DFT results

[DFT (PBE)] chalcopyrite silver gallium telluride: calculated band gap = 0.20 eV; vs measured: band gap 1.32 eV (chalcopyrite, 298 K, direct)